First-principles data

Within SCAN, Mg₃In intermetallic [#194] is found to have a DOS within ~0.4 eV of EF of 0.401 states/eV per atom.
Within PET-OMAD-S (machine-learned potential), YTl intermetallic [#221] (with the lattice vectors of MgTl) is found to have a bulk modulus of 92 GPa.